DFT results

1. gallium nitride–amorphous Tm0.9Y0.1O1.5 interface: dielectric-dependent PBE0 (remark: a learned potential made the glass; 4f levels left out) calculated dielectric film band gap (Eg) 5.814 eV